DFT results

We ran r²SCAN on the (11-20) surface of Ru2CoNi2Al3 in R3m (6.1 Å film) and found that its N(E) within ~0.2 eV of EF is 0.521 states/eV per atom, its spin polarization around the Fermi energy is -20.37 % and its maximum spin magnetic moment on a single atom is 2.234 μB.
When phosphorus on the nitrogen site in InZr3N2 in P63/mmc, hexagonal (1 of 12 replaced) is calculated with PBEsol, the N(E) within ~0.4 eV of EF is 0.455 states/eV per atom.
When a sheet of Sr2SeBr2 in R-3m (1 layer) is calculated with rVV10, the ionization potential is 6.75 eV.
When the NaAsS2(0 0 1) surface in C2/c, monoclinic (thickness t = 11.0 Å) is calculated with PBEsol, the ionization potential is 5.11 eV.